- ZrMoN2 in P-6m2, #187, (11-20) slab, 4.5 Å thick film: DFT-PBEsol density of electronic states g(E) within roughly 0.2 eV on either side of the Fermi level 0.645 states/eV per atom
- Ni2Cu5 in C2/m, #12, (1 0 0) slab, 8.2 Å thick film: DFT-r2SCAN density of electronic states g(E) within roughly 0.2 eV on either side of the Fermi level 0.610 states/eV per atom
- HfTe2 in P-3m1, #164: DFT-r2SCAN density of electronic states g(E) within roughly 0.2 eV on either side of the Fermi level 0.226 states/eV per atom, average band velocity magnitude at EF 4.676 10⁵ m/s
- InBNSb in R3m, #160, (11-20) slab, 5.4 Å thick film: DFT-PBEsol density of electronic states g(E) within roughly 0.2 eV on either side of the Fermi level 0.306 states/eV per atom
- Ag2NiSn in Pmn21, #31, (1 0 0) slab, 4.6 Å thick film: DFT-PBEsol (remark: doubtful) density of electronic states g(E) within roughly 0.2 eV on either side of the Fermi level 0.631 states/eV per atom
- SrZrGaSb in Amm2: DFT-PBE density of electronic states g(E) within roughly 0.2 eV on either side of the Fermi level 0.652 states/eV per atom, average band velocity magnitude at EF 3.425 10⁵ m/s
- W2MoSi6 in C2/m, #12, (1 0 0) slab, 11.8 Å thick film: DFT-PBE density of electronic states g(E) within roughly 0.2 eV on either side of the Fermi level 0.352 states/eV per atom
- ZrCuSiAs in P4/nmm, #129, (1 0 0) slab, 9.1 Å thick film: DFT-PBEsol density of electronic states g(E) within roughly 0.2 eV on either side of the Fermi level 0.405 states/eV per atom
- anti-rutile Ti2N, (0 0 1) slab, 7.6 Å thick film: DFT-PBEsol density of electronic states g(E) within roughly 0.2 eV on either side of the Fermi level 0.919 states/eV per atom
- TiNbGe4 in F222, #22: PW91 density of electronic states g(E) within roughly 0.2 eV on either side of the Fermi level 0.333 states/eV per atom
- B2 NiAl in Pm-3m, #221, (1 1 0) slab, 12.0 Å thick film: DFT (LDA) (remark: doubtful: the k-mesh, or the interpolation on it, may be too coarse) density of electronic states g(E) within roughly 0.2 eV on either side of the Fermi level 0.434 states/eV per atom
- β1-NiZn: DFT-PBE density of electronic states g(E) within roughly 0.2 eV on either side of the Fermi level 0.310 states/eV per atom, average band velocity magnitude at EF 7.283 10⁵ m/s